{"compound": "C–F pair (neutral atoms, isolated)", "system": "lowest electronic state found, head-on collision, by centre-of-mass energy", "method": "scalar-relativistic PBE0", "remark": "not checked against measurements", "distance of closest approach (at 1 eV) [Å]": 0.928, "distance of closest approach (at 3 eV) [Å]": 0.898, "distance of closest approach (at 10 eV) [Å]": 0.826, "distance of closest approach (at 30 eV) [Å]": 0.714, "distance of closest approach (at 100 eV) [Å]": 0.557, "distance of closest approach (at 300 eV) [Å]": 0.4005}
{"compound": "N–Lu pair (neutral atoms, isolated)", "system": "lowest electronic state found, head-on collision, by centre-of-mass energy", "method": "scalar-relativistic PBE0", "remark": "not checked against measurements", "distance of closest approach (at 1 eV) [Å]": 1.411, "distance of closest approach (at 3 eV) [Å]": 1.352, "distance of closest approach (at 10 eV) [Å]": 1.222, "distance of closest approach (at 30 eV) [Å]": 1.051, "distance of closest approach (at 100 eV) [Å]": 0.844, "distance of closest approach (at 300 eV) [Å]": 0.653}
{"compound": "an isolated pair of neutral Al and Ir atoms", "system": "lowest electronic state found, head-on collision, by centre-of-mass energy", "method": "scalar-relativistic Hartree-Fock", "remark": "not checked against measurements; lacks spin-orbit coupling, which matters here", "distance of closest approach (at 1 eV) [Å]": 1.847, "distance of closest approach (at 3 eV) [Å]": 1.735, "distance of closest approach (at 10 eV) [Å]": 1.537, "distance of closest approach (at 30 eV) [Å]": 1.302, "distance of closest approach (at 100 eV) [Å]": 1.032}
{"compound": "He–Ta pair (neutral atoms, isolated)", "system": "lowest electronic state found, head-on collision, by centre-of-mass energy", "method": "scalar-relativistic r²SCAN", "remark": "not checked against measurements; lacks spin-orbit coupling, which matters here", "distance of closest approach (at 1 eV) [Å]": 1.670, "distance of closest approach (at 3 eV) [Å]": 1.417, "distance of closest approach (at 10 eV) [Å]": 1.161, "distance of closest approach (at 30 eV) [Å]": 0.921, "distance of closest approach (at 100 eV) [Å]": 0.664}
{"compound": "an isolated pair of neutral Ne and Cr atoms", "system": "lowest electronic state found, head-on collision, by centre-of-mass energy", "method": "scalar-relativistic MP2", "remark": "not checked against measurements", "distance of closest approach (at 1000 eV) [Å]": 0.4019, "distance of closest approach (at 3000 eV) [Å]": 0.2507}
{"compound": "Y–Tc pair (neutral atoms, isolated)", "system": "lowest electronic state found, head-on collision, by centre-of-mass energy", "method": "scalar-relativistic LDA", "remark": "not checked against measurements", "distance of closest approach (at 1 eV) [Å]": 1.637, "distance of closest approach (at 3 eV) [Å]": 1.590, "distance of closest approach (at 10 eV) [Å]": 1.487, "distance of closest approach (at 30 eV) [Å]": 1.333, "distance of closest approach (at 100 eV) [Å]": 1.114, "distance of closest approach (at 300 eV) [Å]": 0.900}
{"compound": "Ne–Na pair (neutral atoms, isolated)", "system": "lowest electronic state found, head-on collision, by centre-of-mass energy", "method": "scalar-relativistic MP2", "remark": "not checked against measurements", "distance of closest approach (at 1 eV) [Å]": 1.766, "distance of closest approach (at 3 eV) [Å]": 1.512, "distance of closest approach (at 10 eV) [Å]": 1.257, "distance of closest approach (at 30 eV) [Å]": 1.032, "distance of closest approach (at 100 eV) [Å]": 0.747, "distance of closest approach (at 300 eV) [Å]": 0.4979}
{"compound": "an isolated pair of neutral Sr and Rh atoms", "system": "lowest electronic state found, head-on collision, by centre-of-mass energy", "method": "scalar-relativistic CCSD(T)", "remark": "not checked against measurements; less sure, as one determinant describes the pair poorly", "distance of closest approach (at 1 eV) [Å]": 1.798, "distance of closest approach (at 3 eV) [Å]": 1.711}
{"compound": "Mo–Ba pair (neutral atoms, isolated)", "system": "lowest electronic state found, head-on collision, by centre-of-mass energy", "method": "scalar-relativistic r²SCAN", "remark": "not checked against measurements", "distance of closest approach (at 1 eV) [Å]": 2.106, "distance of closest approach (at 3 eV) [Å]": 1.942, "distance of closest approach (at 10 eV) [Å]": 1.738, "distance of closest approach (at 30 eV) [Å]": 1.513, "distance of closest approach (at 100 eV) [Å]": 1.236, "distance of closest approach (at 300 eV) [Å]": 0.975}
{"compound": "Ga–Te pair (neutral atoms, isolated)", "system": "lowest electronic state found, head-on collision, by centre-of-mass energy", "method": "scalar-relativistic MP2", "remark": "not checked against measurements", "distance of closest approach (at 1 eV) [Å]": 1.847, "distance of closest approach (at 3 eV) [Å]": 1.768, "distance of closest approach (at 10 eV) [Å]": 1.604, "distance of closest approach (at 30 eV) [Å]": 1.386, "distance of closest approach (at 100 eV) [Å]": 1.118, "distance of closest approach (at 300 eV) [Å]": 0.889}
{"compound": "Li–Tl pair (neutral atoms, isolated)", "system": "lowest electronic state found, head-on collision, by centre-of-mass energy", "method": "scalar-relativistic ωB97M-V", "remark": "not checked against measurements", "distance of closest approach (at 300 eV) [Å]": 0.560, "distance of closest approach (at 1000 eV) [Å]": 0.3642, "distance of closest approach (at 3000 eV) [Å]": 0.2269}
{"compound": "V–Pd pair (neutral atoms, isolated)", "system": "lowest electronic state found, head-on collision, by centre-of-mass energy", "method": "scalar-relativistic r²SCAN", "remark": "not checked against measurements; r2SCAN's free V atom has a configuration that isn't the lowest in CCSD(T)", "distance of closest approach (at 1 eV) [Å]": 1.693, "distance of closest approach (at 3 eV) [Å]": 1.610, "distance of closest approach (at 10 eV) [Å]": 1.450, "distance of closest approach (at 30 eV) [Å]": 1.260, "distance of closest approach (at 100 eV) [Å]": 1.024, "distance of closest approach (at 300 eV) [Å]": 0.807}
{"compound": "Ni–Hg pair (neutral atoms, isolated)", "system": "lowest electronic state found, head-on collision, by centre-of-mass energy", "method": "scalar-relativistic r²SCAN", "remark": "not checked against measurements", "distance of closest approach (at 1 eV) [Å]": 2.021, "distance of closest approach (at 3 eV) [Å]": 1.868, "distance of closest approach (at 10 eV) [Å]": 1.637, "distance of closest approach (at 30 eV) [Å]": 1.400, "distance of closest approach (at 100 eV) [Å]": 1.130, "distance of closest approach (at 300 eV) [Å]": 0.888}
{"compound": "an isolated pair of neutral P and Au atoms", "system": "lowest electronic state found, head-on collision, by centre-of-mass energy", "method": "scalar-relativistic Hartree-Fock", "remark": "not checked against measurements", "distance of closest approach (at 1 eV) [Å]": 1.869, "distance of closest approach (at 3 eV) [Å]": 1.766, "distance of closest approach (at 10 eV) [Å]": 1.554, "distance of closest approach (at 30 eV) [Å]": 1.323, "distance of closest approach (at 100 eV) [Å]": 1.061, "distance of closest approach (at 300 eV) [Å]": 0.831}
{"compound": "Se–Ru pair (neutral atoms, isolated)", "system": "lowest electronic state found, head-on collision, by centre-of-mass energy", "method": "scalar-relativistic ωB97M-V", "remark": "not checked against measurements", "distance of closest approach (at 1000 eV) [Å]": 0.632, "distance of closest approach (at 3000 eV) [Å]": 0.4571}
{"compound": "an isolated pair of neutral Sn and Pb atoms", "system": "lowest electronic state found, head-on collision, by centre-of-mass energy", "method": "scalar-relativistic Hartree-Fock", "remark": "not checked against measurements", "distance of closest approach (at 300 eV) [Å]": 1.044, "distance of closest approach (at 1000 eV) [Å]": 0.780, "distance of closest approach (at 3000 eV) [Å]": 0.572}
{"compound": "Ga–Tc pair (neutral atoms, isolated)", "system": "lowest electronic state found, head-on collision, by centre-of-mass energy", "method": "scalar-relativistic Hartree-Fock", "remark": "not checked against measurements", "distance of closest approach (at 1 eV) [Å]": 2.156, "distance of closest approach (at 3 eV) [Å]": 1.921, "distance of closest approach (at 10 eV) [Å]": 1.646, "distance of closest approach (at 30 eV) [Å]": 1.385, "distance of closest approach (at 100 eV) [Å]": 1.091, "distance of closest approach (at 300 eV) [Å]": 0.840}
{"compound": "an isolated pair of neutral H and Zr atoms", "system": "lowest electronic state found, head-on collision, by centre-of-mass energy", "method": "scalar-relativistic LDA", "remark": "not checked against measurements", "distance of closest approach (at 1000 eV) [Å]": 0.181, "distance of closest approach (at 3000 eV) [Å]": 0.0960}
{"compound": "P–Te pair (neutral atoms, isolated)", "system": "lowest electronic state found, head-on collision, by centre-of-mass energy", "method": "scalar-relativistic MP2", "remark": "not checked against measurements", "distance of closest approach (at 1 eV) [Å]": 1.801, "distance of closest approach (at 3 eV) [Å]": 1.730, "distance of closest approach (at 10 eV) [Å]": 1.584, "distance of closest approach (at 30 eV) [Å]": 1.373, "distance of closest approach (at 100 eV) [Å]": 1.075, "distance of closest approach (at 300 eV) [Å]": 0.813}
{"compound": "Cd–Bi pair (neutral atoms, isolated)", "system": "lowest electronic state found, head-on collision, by centre-of-mass energy", "method": "scalar-relativistic r²SCAN", "remark": "not checked against measurements", "distance of closest approach (at 300 eV) [Å]": 1.034, "distance of closest approach (at 1000 eV) [Å]": 0.773, "distance of closest approach (at 3000 eV) [Å]": 0.568}
{"compound": "an isolated pair of neutral Ag and Pb atoms", "system": "lowest electronic state found, head-on collision, by centre-of-mass energy", "method": "scalar-relativistic r²SCAN", "remark": "not checked against measurements; lacks spin-orbit coupling, which matters here", "distance of closest approach (at 1 eV) [Å]": 2.079, "distance of closest approach (at 3 eV) [Å]": 1.971, "distance of closest approach (at 10 eV) [Å]": 1.777, "distance of closest approach (at 30 eV) [Å]": 1.549, "distance of closest approach (at 100 eV) [Å]": 1.277}
{"compound": "Ni–Ru pair (neutral atoms, isolated)", "system": "lowest electronic state found, head-on collision, by centre-of-mass energy", "method": "scalar-relativistic ωB97M-V", "remark": "not checked against measurements", "distance of closest approach (at 1000 eV) [Å]": 0.604, "distance of closest approach (at 3000 eV) [Å]": 0.4294}
{"compound": "As–I pair (neutral atoms, isolated)", "system": "lowest electronic state found, head-on collision, by centre-of-mass energy", "method": "scalar-relativistic LDA", "remark": "not checked against measurements", "distance of closest approach (at 1000 eV) [Å]": 0.667, "distance of closest approach (at 3000 eV) [Å]": 0.4712}
{"compound": "In–Pt pair (neutral atoms, isolated)", "system": "lowest electronic state found, head-on collision, by centre-of-mass energy", "method": "scalar-relativistic MP2", "remark": "not checked against measurements; lacks spin-orbit coupling, which matters here", "distance of closest approach (at 1 eV) [Å]": 1.896, "distance of closest approach (at 3 eV) [Å]": 1.836, "distance of closest approach (at 10 eV) [Å]": 1.698, "distance of closest approach (at 30 eV) [Å]": 1.510, "distance of closest approach (at 100 eV) [Å]": 1.254, "distance of closest approach (at 300 eV) [Å]": 1.004}